Computed values

crystal; symmetry; method; ΔHf [eV atom⁻¹]
LaSc2O4; Fd-3m; r2SCAN; -3.5